Computed values

At the band alignment in G0W0 (on r2SCAN's bands) level, the (100) BiGaHf₂O₁₆Ti₄ surface in P2 (remark: a learned potential puts a cut that couldn't be used 0.19 J/m² lower) shows a quasiparticle ionisation energy (IE) from G_0W_0 of 7.38 eV and an EA (G0W0, most stable surface) of 4.11 eV. According to band alignment in G0W0 (on r2SCAN's bands), the (100) NaPrTe₂ surface in I4₁/amd (remark: 4f levels left out) has a quasiparticle ionisation energy (IE) from G_0W_0 of 5.70 eV and an EA (G0W0, most stable surface) of 3.49 eV. According to band alignment in G0W0 (on r2SCAN's bands), the (010) F₂Ga₆IO₁₄Sb surface in C2/m has a quasiparticle ionisation energy (IE) from G_0W_0 of 9.57 eV and an EA (G0W0, most stable surface) of 6.88 eV. According to band alignment in G0W0 (on r2SCAN's bands), the (101̄4) B₃Ga₂O₉Tl surface in P3̄c1 has a quasiparticle ionisation energy (IE) from G_0W_0 of 9.30 eV and an EA (G0W0, most stable surface) of 4.59 eV. According to band alignment in G0W0 (on r2SCAN's bands), the (001) surface of Si15C13O4 in I-4m2 has a quasiparticle ionisation energy (IE) from G_0W_0 of 7.49 eV and an EA (G0W0, most stable surface) of 4.48 eV. According to band alignment in G0W0 (on r2SCAN's bands), the (0001) indium(II) sulfide surface in P6̄m2 has a quasiparticle ionisation energy (IE) from G_0W_0 of 6.76 eV and an EA (G0W0, most stable surface) of 5.00 eV. According to band alignment in G0W0 (on r2SCAN's bands), the (100) Li₂S₄SnZn surface in I4̄ (against: ZnS) (remark: a learned potential puts a cut that couldn't be used 0.12 J/m² lower) has a quasiparticle ionisation energy (IE) from G_0W_0 of 8.21 eV, a G0W0 electron affinity of 4.26 eV, a barrier for electrons from cubic ZnS by G0W0 of -0.73 eV, a barrier for holes from cubic ZnS by G0W0 of 0.90 eV and a limiting barrier from cubic ZnS by G0W0 of -0.73 eV. According to band alignment in G0W0 (on r2SCAN's bands), the (110) surface of Cs2GaAlTe4 in I-42m has a quasiparticle ionisation energy (IE) from G_0W_0 of 4.02 eV and an EA (G0W0, most stable surface) of 1.28 eV. According to band alignment in G0W0 (on r2SCAN's bands), the (010) surface of BiO(IO3) in Pca21 has a quasiparticle ionisation energy (IE) from G_0W_0 of 7.17 eV and an EA (G0W0, most stable surface) of 3.20 eV. At the band alignment in G0W0 (on r2SCAN's bands) level, the (010) BiHf₂InO₁₆Ti₄ surface in P2/c shows a quasiparticle ionisation energy (IE) from G_0W_0 of 8.89 eV and an EA (G0W0, most stable surface) of 5.73 eV. At the G0W0 from r2SCAN, with the vacuum from r2SCAN level, the (111) surface of Ba3PO2N2H in C2/c (remark: about 1.7 eV more on a face of like energy) shows a quasiparticle ionisation energy (IE) from G_0W_0 of 2.93 eV and a G0W0 electron affinity of -1.33 eV. According to band alignment in G0W0 (on r2SCAN's bands), the (013) AgCs₂I₃ surface in Pnma (against: Si) (remark: about 0.3 eV more on a face of like energy) has a quasiparticle ionisation energy (IE) from G_0W_0 of 6.64 eV, a G0W0 electron affinity of 1.93 eV, a G0W0 valence band offset Ev(Si) − Ev(material) for the most stable surface of 0.71 eV and a lower of the G0W0 electron and hole injection barriers from silicon of 0.71 eV. At the band alignment in G0W0 (on r2SCAN's bands) level, the (001) BeHgO₂ surface in P2₁ shows a quasiparticle ionisation energy (IE) from G_0W_0 of 7.93 eV and an EA (G0W0, most stable surface) of 5.28 eV. According to G0W0 from r2SCAN, with the vacuum from r2SCAN, the (011̄5) palmierite-type strontium orthovanadate surface (remark: about 2.6 eV less on a face of like energy; the crystal distorts in a learned potential) has a quasiparticle ionisation energy (IE) from G_0W_0 of 7.96 eV and a G0W0 electron affinity of 1.80 eV. According to band alignment in G0W0 (on r2SCAN's bands), the (001) surface of AlP in P4/nmm has a quasiparticle ionisation energy (IE) from G_0W_0 of 6.67 eV and an EA (G0W0, most stable surface) of 5.03 eV. According to band alignment in G0W0 (on r2SCAN's bands), the (0001) gallium(II) oxide surface in R3̄m has a quasiparticle ionisation energy (IE) from G_0W_0 of 7.50 eV and an EA (G0W0, most stable surface) of 5.22 eV.